Calculated properties

optB88-vdW gives the (010) facet of hafnium titanium silicide HfTiSi (Pnma) (3.6 Å film) a workfunction of 3.7 eV.